DFT results

Ru5Pt [P-6m2, no. 187] | GGA-PBE | lowest ω_opt(Γ) (< 0 if imaginary) 70.18 cm^-1
AuAg2Sb [P3m1, no. 156] | RPBE | E_form 0.11 eV per atom